crystal; case; theory; remark; NQCC C_Q for ¹⁷O [MHz]; electric-field-gradient (EFG) asymmetry η
amorphous InGaZnO4; "O atom (neighbours In at 2.11 Å (which has 5 O), In at 2.12 Å (5 O), In at 2.13 Å (5 O); 2.81 Å from the defect) at an O vacancy (charge 0; the missing O was bonded to 1 In, 1 Ga and 1 Zn; nearest metals Ga at 1.7 Å, Zn at 1.8 Å, In at 2.4 Å, Zn at 3.2 Å and In at 3.4 Å)"; DFT (r2SCAN); "such values missed their lab check; a learned potential made the glass"; 5.96; 0.46